Calculated properties

rev-vdW-DF2 gives the step in which adsorbed Mo(OH)Cl₄ and adsorbed H react to give adsorbed MoCl₄ and adsorbed H₂O on Mo(110) (remark: this method missed its lab check; only an estimate, as no saddle converged) an ETS − EIS, with the reactants adsorbed separately as the initial state of 0.90 eV.

optB88-vdW//rev-vdW-DF2 gives the Langmuir–Hinshelwood step NH₃* + F* → NH₂* + HF* on the Si-terminated (101̄1) plane of hexagonal-phase MoSi₂ (remark: the same calculation in rev-vdW-DF2 missed its lab check) an ETS − EIS, with the reactants adsorbed separately as the initial state of 1.25 eV.